DFT results

[HSE06] MgMnGa4Se8 (No. 81): electronic permittivity = 6.00, refractive index = 2.45, birefringence = 0.042, reflectance below the gap = 0.177, electronic polarisability = 51.9 Å³ per formula unit
[r2SCAN] Mg4B6O12S (No. 217): largest longitudinal e = 0.46 C/m², largest longitudinal d = 2.7 pC/N, largest shear d = 4.6 pC/N, size of hydrostatic d = 0.0 pC/N, largest longitudinal g = 38.0 mV m/N, largest thickness coupling k2 = 1.1 %
[r2SCAN+SOC] La2(CN2)NCl (No. 65), hole-type charge carriers: Seebeck coefficient at 600 K (doping 1e+18 per cm³) = 659 μV/K, Seebeck coefficient at 600 K (doping 1e+19 per cm³) = 461 μV/K, Seebeck coefficient at 600 K (doping 1e+20 per cm³) = 265 μV/K, Seebeck coefficient at 600 K (doping 1e+21 per cm³) = 79 μV/K
[r2SCAN] CaY2S4 (Pnma), at 300 K: lattice thermal conductivity within one 100 nm grain (a) = 1.8 W/(m K), lattice thermal conductivity within one 100 nm grain (b) = 4.0 W/(m K), lattice thermal conductivity within one 100 nm grain (c) = 1.7 W/(m K)
[r2SCAN] Cr3Pt (Pm-3n), at 300 K: frequency below which heat is carried (50%) = 70 cm-1, frequency below which heat is carried (90%) = 222 cm-1
[HSE06+SOC] C10H12O14Y2 (No. 2), hole-type charge carriers (remark: The holes are so heavy that they may hop rather than move in bands, which the calculation assumes): Seebeck coefficient at 600 K (doping 1e+18 per cm³) = 724 μV/K, Seebeck coefficient at 600 K (doping 1e+19 per cm³) = 525 μV/K, Seebeck coefficient at 600 K (doping 1e+20 per cm³) = 326 μV/K, Seebeck coefficient at 600 K (doping 1e+21 per cm³) = 122 μV/K
[r2SCAN+rVV10] Cu2HgSnTe3S (No. 8): mean phonon frequency (Cu) = 119 cm-1, mean phonon frequency (Hg) = 59 cm-1, mean phonon frequency (Sn) = 129 cm-1, mean phonon frequency (Te) = 114 cm-1, mean phonon frequency (S) = 246 cm-1
[r2SCAN] Cu3Nb2O8 (No. 2): energy above hull = 89 meV/atom, cohesive energy = 5.46 eV/atom, density = 4.88 g/cm³
[HSE06+SOC] Sr2TiO4 (No. 14), conduction-band electrons: Seebeck coefficient at 300 K (doping 1e+18 per cm³) = -460 μV/K, Seebeck coefficient at 300 K (doping 1e+19 per cm³) = -267 μV/K, Seebeck coefficient at 300 K (doping 1e+20 per cm³) = -92 μV/K, Seebeck coefficient at 300 K (doping 1e+21 per cm³) = -41 μV/K
[r2SCAN] CaAlPO (Pmc21): electronic permittivity = 4.98, ionic permittivity = 4.50, refractive index = 2.23, birefringence = 0.130, reflectance below the gap = 0.145, electronic polarisability = 10.4 Å³ per formula unit
[r2SCAN+SOC] NaPd3Si2 (Imm2) (remark: The undoped crystal's own electrons and holes change the coefficient by 10 μV/K or more up to 10²¹ per cm³ at 300 K, up to 10²¹ at 600 K and up to 10²¹ at 900 K, and the second set's often at heavier doping and lower temperature too. Those values, of which some even have their sign reversed, hang on the overlap, and on giving electrons and holes the same relaxation time. HSE06 gives these bands no gap): undoped conductivity over relaxation time (300 K) = 190 ×10¹⁸ per Ω m s, undoped conductivity over relaxation time (600 K) = 200 ×10¹⁸ per Ω m s, undoped conductivity over relaxation time (900 K) = 190 ×10¹⁸ per Ω m s
[r2SCAN+U] Ca4NiO6 (R-3c): strongest infrared line = 497 cm-1, strongest infrared line's intensity = 1535 km/mol, total infrared intensity = 7189 km/mol, highest polar longitudinal frequency = 617 cm-1